DFT results

## the second transition state in the aqueous cleavage of the Si-H bond of SiF3-H by OH⁻ with N(CH3)4⁺, 3 further explicit waters, etchant at 1 mol/L, its parts already together, associative path; at this point: Si-O forms
ωB97M-V/SMD//B3LYP-D4 results
Si(central)–H(leaving) Wiberg index: 0.79
IAO atomic charge at the Si centre: 1.75 e
IAO partial charge of the leaving hydrogen atom: -0.29 e
WBI(Si–O, forming): 0.06

## transition state in the aqueous cleavage of the Si-H bond of Si(SiH3)3-H (a cluster model of silicon) by water, 6 further explicit waters, in pure water, direct path with no adduct; at this point: Si-O forms, Si-H breaks and 4 H transfers
ωB97M-V/SMD//B3LYP-D4 results
Si(central)–H(leaving) Wiberg index: 0.44
IAO atomic charge at the Si centre: 0.34 e
IAO partial charge of the leaving hydrogen atom: -0.35 e
WBI(Si–O, forming): 0.48

## intermediate in the aqueous cleavage of the Si-H bond of Si-H on the dimer of a nine-atom cage cut from Si(100) and capped with H (a cluster model of silicon) by water (helped by NH3), 3 further explicit waters, etchant at 1 mol/L, associative path; at this point: adduct
ωB97M-V/SMD//B3LYP-D4 results
Si(central)–H(leaving) Wiberg index: 0.88
IAO atomic charge at the Si centre: 0.41 e
IAO partial charge of the leaving hydrogen atom: -0.15 e
new-bond Si–O Wiberg index: 0.38

## first transition state in the aqueous cleavage of the Si-H bond of SiH(CH3)2-H (a cluster model of hydrogen-rich SiC or SiCO) by F⁻, 3 further explicit waters, etchant at 1 mol/L, associative path; at this point: Si-F forms
ωB97M-V/SMD//B3LYP-D4 results
Si(central)–H(leaving) Wiberg index: 0.77
IAO atomic charge at the Si centre: 1.07 e
IAO partial charge of the leaving hydrogen atom: -0.29 e
WBI(Si–F, forming): 0.18